Calculated properties

formula & case & theory & residual Se vacancy count & residual W vacancy count & residual misplaced atom count (interstitial, shifted or anti-site) & number of atoms that replaced another atom of the same element & distance between the initial and final positions of the primary knock-on atom (PKA) [angstrom] \\
\hline
WSe$_{2}$ & Se primary knock-on atom (PKA), 2H polytype, bonded to 3 W, 150-atom cell at 0 K, at r2SCAN+rVV10's lattice, kicked about 3° off the line of one of its bonds, towards that neighbour, 3° from pointing at a bonded neighbour, 46° from the c axis, on a line that passes 0.1 Å from the W atom 2.5 Å ahead, one trajectory after a recoil of 35.7 eV & r2SCAN molecular dynamics & 0.00 & 1 & 2 & 0.00 & 0.1 \\